dissociation CH<sub>3</sub>CH<sub>2</sub>OH* → CH<sub>3</sub>CHOH* + H* on the Mo(110) surface precovered with 1.1 toluene molecules per nm², 1.75 nm² cell by r2SCAN+rVV10//rev-vdW-DF2 (remark: not checked against measurements) -> reaction energy (each species adsorbed separately) -0.60 eV
SiI<sub>2</sub>N(C(CH<sub>3</sub>)(NCH<sub>3</sub>))(CH<sub>3</sub>)* → Me-amd* + SiI<sub>2</sub>* over NiSi(010), Ni/Si termination, axes b < a < c, Me-amd: N,N'-dimethylacetamidinate by optB88-vdW//rev-vdW-DF2 (remark: not checked against measurements) -> reaction energy (each species adsorbed separately) -0.79 eV
clean Si(001)-(2×1) apart from the reaction site, reaction NH2* → NH* + H* (decomposition of an adsorbed fragment; the group's H moves to a surface Si atom that is two bonds from its site, and its N atom bonds to a surface Si atom that is bonded to its site) at the two atoms of one dimer (Si-NH2 and Si-H), 2.36 nm² cell by RPBE//r2SCAN+rVV10 (remark: not checked against measurements) -> reaction energy 0.86 eV, reaction energy (to the product, at the best site found) 0.10 eV
the reaction Co(CO)3(NO)* → Co(CO)2(NO)* + CO* on Co/Si-terminated CoSi2(110) by RPBE//rev-vdW-DF2 (remark: this method puts whole depositions too far uphill; a bond is so stretched that an adsorbate may be little more than its pieces; a ligand is bound by another atom than usual) -> reaction energy (each species adsorbed separately) -0.70 eV
CF<sub>4</sub>(ads) → CF<sub>3</sub>(ads) + F(ads) on the Pt(111) surface by r2SCAN+rVV10//rev-vdW-DF2 (remark: not checked against measurements) -> reaction energy (each species adsorbed separately) 0.27 eV
otherwise clean InAs(111)B-2×2, reaction C2H5* → H* + C2H4(g) (β-hydride elimination; the group's β H atom goes to a surface As atom that is bonded to its site) at two atoms of one trimer (As-C2H5 and bare As), 1.92 nm² cell by RPBE//r2SCAN+rVV10 (remark: not checked against measurements; other bonds change too; the surface rearranged as it relaxed) -> reaction energy (to the separated products) 0.78 eV, reaction energy (to the adsorbed products, before desorption) 0.94 eV, desorption energy of the gaseous product -0.16 eV
hydroxylated hexagonal La<sub>2</sub>O<sub>3</sub>(0001) surface with 10.0 OH/nm², reaction O-H* + O-ZrCl3* → (O)2ZrCl2* + HCl (later ligand exchange; following O-H* + ZrCl4 → O-ZrCl3* + HCl; the grafted Zr is bonded to one O and two OH of the surface), 1.20 nm² cell by rev-vdW-DF2//r2SCAN+rVV10 (remark: not checked against measurements; may be largely strain; other bonds change too) -> reaction energy (to the separated products) 2.13 eV, reaction energy (to the adsorbed products, before desorption) 1.31 eV, desorption energy of the gaseous product 0.82 eV
the reaction CHCOH* → CCOH* + H* on Al/Ru-terminated RuAl(110) by rev-vdW-DF2 (remark: not checked against measurements) -> reaction energy (each species adsorbed separately) 0.24 eV